DFT results

With SCAN, we obtain for gamma-Si3N4 in Fd-3m (remark: doubtful: it includes the strain energy of another functional's geometry) an energy relative to the P63/m structure of 160.1 meV/atom.

Calculations on spinel Ge3N4 with GGA-PBEsol (remark: doubtful: it includes the strain energy of another functional's geometry) yield an energy relative to the P63/m structure of 20.30 meV/atom.